Simulation summary

crystal & system & method & remark & smallest bond length d(Al–O) [Å] & maximum bond distance r$_{max}$(Al–O) [Å] \\
\hline
amorphous Al$_2$O$_3$ with 7.2 F atoms/nm² & surface Al atom (bonded to 4 O; 2.7 Å below the surface's top heavy atom) & r2SCAN+rVV10 & one small patch, and a learned potential made the glass; the surface is metastable, as it has a lower form & 1.76 & 1.82 \\